* NbFeNi2 [I4/mmm], (100) surface, 5.4 Å film: PET-OMat-S (machine-learned potential) specific surface energy 2.36 J/m^2
* hexagonal Nb4SnC2P [P-6m2]: DFT-PBEsol bulk modulus K 200 GPa
* Y6CSe3S2 [C2/m], (010) surface, 11.6 Å film: SCAN+rVV10 calculated bandgap energy 0.00 eV
* orthorhombic Ba3Au [Cmcm], neutral Ba vacancy defect (v_Ba) (14-fold site), 24-atom cell, Au-rich: r2SCAN+SOC (remark: doubtful: it includes the strain energy of another functional's geometry) energy of formation 0.82 eV